α-quartz SiO2(0001) with a geminal silanol density of 9.7 nm⁻², etch step (*O)2SiF2 + PF3(g) → (*O)SiF3 + *OPF2 (PF3 breaking the Si-O back bond), periodic slab with a lateral area of 1.44 nm²
functional: RPBE//r²SCAN+rVV10
remark: not checked against measurements
adsorption energy E_ads before reaction (negative = exothermic): 0.10 eV
reaction energy ΔEr (product relative to isolated reactants): 3.17 eV
ΔEr for the best of the sites examined (separated reactants to product): 2.36 eV